Simulation summary

1. zinc-blende InP (No. 216), Na interstitial, net charge +1 per defect, number density 1 x 10^20/cm^3, scattering by free charge carriers excluded: r2SCAN + T-matrix and Boltzmann transport (remark: this method missed its lab check on dopants that give free carriers; the defect's scattering is probably a little low) mean phonon-defect scattering rate from the force-constant change alone (0.5 THz) 0.017 ns⁻¹, mean phonon-defect scattering rate from the force-constant change alone (1 THz) 0.53 ns⁻¹, mean phonon-defect scattering rate from the force-constant change alone (1.5 THz) 6.7 ns⁻¹, mean phonon-defect scattering rate from the force-constant change alone (2 THz) 45 ns⁻¹, mean phonon-defect scattering rate from the force-constant change alone (3 THz) 97 ns⁻¹
2. bixbyite In2O3, substitutional Ca impurity at the In site, 1 × 10²⁰ cm⁻³ defects in the +1 charge state on C2 indium sites, excluding phonon scattering by free carriers: r2SCAN + T-matrix and Boltzmann transport (remark: this method missed its lab check on dopants that give free carriers; the defect's scattering is probably a little low) mean phonon-defect scattering rate from the force-constant change alone (0.5 THz) 0.099 ns⁻¹, mean phonon-defect scattering rate from the force-constant change alone (1 THz) 1.6 ns⁻¹, mean phonon-defect scattering rate from the force-constant change alone (1.5 THz) 10 ns⁻¹, mean phonon-defect scattering rate from the force-constant change alone (2 THz) 41 ns⁻¹, mean phonon-defect scattering rate from the force-constant change alone (3 THz) 73 ns⁻¹, mean phonon-defect scattering rate from the force-constant change alone (4 THz) 75 ns⁻¹
3. wurtzite AlN (No. 186), substitutional W impurity at the Al site, q = +2, 1 unpaired spin, defect density 1e20 cm⁻³, without phonon-carrier scattering: HSE06 (partly with r2SCAN force constants) + T-matrix and Boltzmann transport (remark: the same calculation in r2SCAN missed its lab check on dopants that give free carriers; the defect's scattering is probably a little low; leaves out scattering by the defect's spin or reorientation; from a small supercell, whose images affect the defect strongly; the force constants are rough) mean phonon-defect scattering rate from the force-constant change alone (2 THz) 1.4 ns⁻¹, mean phonon-defect scattering rate from the force-constant change alone (3 THz) 11 ns⁻¹, mean phonon-defect scattering rate from the force-constant change alone (4 THz) 89 ns⁻¹, mean phonon-defect scattering rate from the force-constant change alone (6 THz) 110 ns⁻¹, mean phonon-defect scattering rate from the force-constant change alone (8 THz) 93 ns⁻¹, mean phonon-defect scattering rate from the force-constant change alone (12 THz) 100 ns⁻¹
4. zinc-blende GaSb (No. 216), substitutional N impurity at the Sb site, neutral, defect concentration 1 × 10²⁰ cm⁻³: r2SCAN + T-matrix and Boltzmann transport (remark: this method missed its lab check) mean phonon-defect scattering rate from the force-constant change alone (0.5 THz) 0.010 ns⁻¹, mean phonon-defect scattering rate from the force-constant change alone (1 THz) 0.65 ns⁻¹, mean phonon-defect scattering rate from the force-constant change alone (1.5 THz) 15 ns⁻¹, mean phonon-defect scattering rate from the force-constant change alone (2 THz) 92 ns⁻¹, mean phonon-defect scattering rate from the force-constant change alone (3 THz) 17 ns⁻¹
5. monoclinic HfO2, F interstitial, net charge -1 per defect, number density 1 x 10^20/cm^3, scattering by free charge carriers excluded: r2SCAN + T-matrix and Boltzmann transport (remark: this method missed its lab check on dopants that give free carriers; the defect's scattering is probably a little low; the host's anharmonic force constants fit less well than usual) mean phonon-defect scattering rate from the force-constant change alone (1.5 THz) 12 ns⁻¹, mean phonon-defect scattering rate from the force-constant change alone (2 THz) 58 ns⁻¹, mean phonon-defect scattering rate from the force-constant change alone (3 THz) 47 ns⁻¹, mean phonon-defect scattering rate from the force-constant change alone (4 THz) 48 ns⁻¹, mean phonon-defect scattering rate from the force-constant change alone (6 THz) 87 ns⁻¹, mean phonon-defect scattering rate from the force-constant change alone (8 THz) 120 ns⁻¹
6. diamond-cubic Ge (No. 227), substitutional Na, defect charge -3, off-center Na resembling an interstitial next to a vacancy, scattering by free carriers excluded, 1e20 defects per cm³: HSE06 (partly with r2SCAN force constants) + T-matrix and Boltzmann transport (remark: the same calculation in r2SCAN missed its lab check on dopants that give free carriers; from a small supercell, whose images affect the defect strongly; rough, as an atom is too loosely held to be harmonic) mean phonon-defect scattering rate from the force-constant change alone (0.5 THz) 0.23 ns⁻¹, mean phonon-defect scattering rate from the force-constant change alone (1 THz) 5.4 ns⁻¹, mean phonon-defect scattering rate from the force-constant change alone (1.5 THz) 170 ns⁻¹, mean phonon-defect scattering rate from the force-constant change alone (2 THz) 130 ns⁻¹, mean phonon-defect scattering rate from the force-constant change alone (3 THz) 100 ns⁻¹, mean phonon-defect scattering rate from the force-constant change alone (4 THz) 170 ns⁻¹
7. 3C-SiC, substitutional Br impurity at the C site, net charge +1 per defect, number density 1 x 10^20/cm^3, scattering by free charge carriers excluded: PBEsol (partly with r2SCAN force constants) + T-matrix and Boltzmann transport (remark: the same calculation in r2SCAN missed its lab check on dopants that give free carriers; the defect's scattering is probably a little low; from a small supercell, whose images affect the defect strongly) mean phonon-defect scattering rate from the force-constant change alone (2 THz) 0.15 ns⁻¹, mean phonon-defect scattering rate from the force-constant change alone (3 THz) 1.1 ns⁻¹, mean phonon-defect scattering rate from the force-constant change alone (4 THz) 6.3 ns⁻¹, mean phonon-defect scattering rate from the force-constant change alone (6 THz) 260 ns⁻¹, mean phonon-defect scattering rate from the force-constant change alone (8 THz) 110 ns⁻¹, mean phonon-defect scattering rate from the force-constant change alone (12 THz) 100 ns⁻¹
8. zinc-blende ZnSe, substitutional N impurity at the Se site, net charge -1 per defect, number density 1 x 10^20/cm^3, scattering by free charge carriers excluded: r2SCAN + T-matrix and Boltzmann transport (remark: this method missed its lab check on dopants that give free carriers; the defect's scattering is probably a little low) mean phonon-defect scattering rate from the force-constant change alone (0.5 THz) 0.014 ns⁻¹, mean phonon-defect scattering rate from the force-constant change alone (1 THz) 0.45 ns⁻¹, mean phonon-defect scattering rate from the force-constant change alone (1.5 THz) 4.7 ns⁻¹, mean phonon-defect scattering rate from the force-constant change alone (2 THz) 29 ns⁻¹, mean phonon-defect scattering rate from the force-constant change alone (3 THz) 100 ns⁻¹
9. corundum-type Ga2O3, substitutional C impurity at the O site, q = -1, 1 unpaired spin, defect density 1e20 cm⁻³, without phonon-carrier scattering: r2SCAN + T-matrix and Boltzmann transport (remark: this method missed its lab check on dopants that give free carriers; the defect's scattering is probably a little low; leaves out scattering by the defect's spin or reorientation; the change in the bonds probably reaches beyond the atoms calculated) mean phonon-defect scattering rate from the force-constant change alone (1.5 THz) 0.50 ns⁻¹, mean phonon-defect scattering rate from the force-constant change alone (2 THz) 1.8 ns⁻¹, mean phonon-defect scattering rate from the force-constant change alone (3 THz) 31 ns⁻¹, mean phonon-defect scattering rate from the force-constant change alone (4 THz) 61 ns⁻¹, mean phonon-defect scattering rate from the force-constant change alone (6 THz) 33 ns⁻¹, mean phonon-defect scattering rate from the force-constant change alone (8 THz) 78 ns⁻¹
10. ZnTe (No. 216), substitutional N impurity at the Te site, net charge -1 per defect, number density 1 x 10^20/cm^3, scattering by free charge carriers excluded: PBEsol (partly with r2SCAN force constants) + T-matrix and Boltzmann transport (remark: the same calculation in r2SCAN missed its lab check on dopants that give free carriers; the defect's scattering is probably a little low) mean phonon-defect scattering rate from the force-constant change alone (0.5 THz) 0.064 ns⁻¹, mean phonon-defect scattering rate from the force-constant change alone (1 THz) 2.5 ns⁻¹, mean phonon-defect scattering rate from the force-constant change alone (1.5 THz) 34 ns⁻¹, mean phonon-defect scattering rate from the force-constant change alone (2 THz) 81 ns⁻¹
11. ZnInGaO4 (No. 160), substitutional As impurity at the O site, ordered model, neutral defect with 1 unpaired electron, O site with 1 Ga and 3 Zn nearest neighbors, defect density 1e20 cm⁻³: HSE06 (partly with r2SCAN force constants) + T-matrix and Boltzmann transport (remark: the same calculation in r2SCAN missed its lab check; leaves out scattering by the defect's spin or reorientation; the real, disordered material conducts heat much less well) mean phonon-defect scattering rate from the force-constant change alone (0.5 THz) 0.20 ns⁻¹, mean phonon-defect scattering rate from the force-constant change alone (1 THz) 4.9 ns⁻¹, mean phonon-defect scattering rate from the force-constant change alone (1.5 THz) 71 ns⁻¹, mean phonon-defect scattering rate from the force-constant change alone (2 THz) 190 ns⁻¹, mean phonon-defect scattering rate from the force-constant change alone (3 THz) 90 ns⁻¹, mean phonon-defect scattering rate from the force-constant change alone (4 THz) 82 ns⁻¹
12. BN (No. 216), substitutional Zr impurity at the B site, charge state q = 0, spin S = 1/2, defect density 1×10²⁰ cm⁻³: HSE06 (partly with r2SCAN force constants) + T-matrix and Boltzmann transport (remark: the same calculation in r2SCAN missed its lab check; leaves out scattering by the defect's spin or reorientation; from a small supercell, whose images affect the defect strongly; the force constants are rough) mean phonon-defect scattering rate from the force-constant change alone (3 THz) 1.9 ns⁻¹, mean phonon-defect scattering rate from the force-constant change alone (4 THz) 8.1 ns⁻¹, mean phonon-defect scattering rate from the force-constant change alone (6 THz) 180 ns⁻¹, mean phonon-defect scattering rate from the force-constant change alone (8 THz) 470 ns⁻¹, mean phonon-defect scattering rate from the force-constant change alone (12 THz) 190 ns⁻¹, mean phonon-defect scattering rate from the force-constant change alone (16 THz) 160 ns⁻¹
13. tetragonal rutile SnO2, Cu interstitial, q = +2, 1 unpaired spin, defect density 1e20 cm⁻³, without phonon-carrier scattering: HSE06 (partly with r2SCAN force constants) + T-matrix and Boltzmann transport (remark: the same calculation in r2SCAN missed its lab check on dopants that give free carriers; the defect's scattering is probably a little low; leaves out scattering by the defect's spin or reorientation) mean phonon-defect scattering rate from the force-constant change alone (1.5 THz) 3.7 ns⁻¹, mean phonon-defect scattering rate from the force-constant change alone (2 THz) 15 ns⁻¹, mean phonon-defect scattering rate from the force-constant change alone (3 THz) 95 ns⁻¹, mean phonon-defect scattering rate from the force-constant change alone (4 THz) 81 ns⁻¹, mean phonon-defect scattering rate from the force-constant change alone (6 THz) 110 ns⁻¹, mean phonon-defect scattering rate from the force-constant change alone (8 THz) 120 ns⁻¹
14. wurtzite ZnO (P63mc), Ag on Zn's site, charge -1, no free-carrier scattering, 1e20 defects/cm³: r2SCAN + T-matrix and Boltzmann transport (remark: this method missed its lab check on dopants that give free carriers; the defect's scattering is probably a little low; the longest shear waves are probably too slow; rough, as an atom is too loosely held to be harmonic) mean phonon-defect scattering rate from the force-constant change alone (0.5 THz) 0.15 ns⁻¹, mean phonon-defect scattering rate from the force-constant change alone (1 THz) 2.9 ns⁻¹
15. wurtzite GaN (P63mc), Ni on Ga's site, charge -1, 2 unpaired electrons, no free-carrier scattering, 1e20 defects/cm³: HSE06 (partly with r2SCAN force constants) + T-matrix and Boltzmann transport (remark: the same calculation in r2SCAN missed its lab check on dopants that give free carriers; the defect's scattering is probably a little low; leaves out scattering by the defect's spin or reorientation; from a small supercell, whose images affect the defect strongly) mean phonon-defect scattering rate from the force-constant change alone (1 THz) 0.24 ns⁻¹, mean phonon-defect scattering rate from the force-constant change alone (1.5 THz) 1.4 ns⁻¹, mean phonon-defect scattering rate from the force-constant change alone (2 THz) 5.6 ns⁻¹, mean phonon-defect scattering rate from the force-constant change alone (3 THz) 56 ns⁻¹, mean phonon-defect scattering rate from the force-constant change alone (4 THz) 65 ns⁻¹, mean phonon-defect scattering rate from the force-constant change alone (6 THz) 34 ns⁻¹
16. beta-Si3N4 (P63/m), interstitial Au, charge +1, no free-carrier scattering, 1e20 defects/cm³: HSE06 (partly with r2SCAN force constants) + T-matrix and Boltzmann transport (remark: the same calculation in r2SCAN missed its lab check on dopants that give free carriers; the defect's scattering is probably a little low; this method makes the pure crystal's conductivity far too high) mean phonon-defect scattering rate from the force-constant change alone (2 THz) 0.57 ns⁻¹, mean phonon-defect scattering rate from the force-constant change alone (3 THz) 12 ns⁻¹, mean phonon-defect scattering rate from the force-constant change alone (4 THz) 7.6 ns⁻¹, mean phonon-defect scattering rate from the force-constant change alone (6 THz) 22 ns⁻¹, mean phonon-defect scattering rate from the force-constant change alone (8 THz) 18 ns⁻¹, mean phonon-defect scattering rate from the force-constant change alone (12 THz) 31 ns⁻¹